Simulation summary

## kesterite Cu₂ZnSiTe₄
HSE06 results
calculated minimum direct band gap: 1.55 eV
calculated density: 5.63 g/cc
energy relative to competing phases: -11 meV/atom
experiment: Cu2ZnSiTe4 (stannite, I-42m): density = 5.77 g/cm³ (300 K, X-ray); Cu2ZnSiTe4 (tetragonal, I-42m): band gap = 1.47 eV

## orthorhombic La₂TiO₅
HSE06 results
calculated minimum direct band gap: 5.33 eV
calculated fundamental gap including spin–orbit effects: 5.19 eV
calculated density: 5.47 g/cc
energy relative to competing phases: -38 meV/atom
experiment: density = 5500 kg/m³, or 5.5 g/cm³

## LiGe₃SbTe₅ [R3m]
HSE06 results
calculated minimum direct band gap: 1.17 eV

## Bi2TiO5 [Cmc21]
HSE06 results
calculated minimum direct band gap: 3.89 eV

## brownmillerite Sr2In2O5 [Ima2]
HSE06 results
calculated minimum direct band gap: 2.32 eV

## Cu₂ZnSnS₄ [I4̄]
HSE06 results
calculated minimum direct band gap: 1.34 eV

## LiSnBr3 [R3c]
HSE06 results
calculated minimum direct band gap: 3.99 eV

## LiGaSi [F-43m]
HSE06 results
calculated minimum direct band gap: 1.81 eV

## Sr₂Mn(CO₃)F₅ [P2₁/c]
r2SCAN+U results
calculated minimum direct band gap: 1.67 eV

## alpha-Al₂O₃ [R3̄c]
HSE06 results
calculated minimum direct band gap: 8.16 eV
calculated density: 4.00 g/cc
energy relative to competing phases: -342 meV/atom
experiment: band gap = 9.25 eV (sapphire), density = 3.99 g/cm³ (corundum, ruby)

## ordered CdSe₀.₈S₀.₂ [P3m1]
HSE06 results
calculated minimum direct band gap: 1.54 eV

## triclinic CuWO4 [P-1]
r2SCAN+U results
calculated minimum direct band gap: 2.24 eV

## MgHgTe2 [R3m]
HSE06 results
calculated minimum direct band gap: 1.03 eV

## Cs₂W(O₂)₄ [P2₁/c]
r2SCANh results
calculated minimum direct band gap: 3.88 eV
calculated fundamental gap including spin–orbit effects: 3.82 eV
calculated density: 4.80 g/cc
energy relative to competing phases: 286 meV/atom

## Zn₂CoTa₂O₈ [C2/c]
HSE06 results
calculated minimum direct band gap: 4.30 eV
calculated fundamental gap including spin–orbit effects: 4.14 eV

## ScInTe₃ [R3m]
HSE06 results
calculated minimum direct band gap: 1.41 eV
calculated fundamental gap including spin–orbit effects: 0.90 eV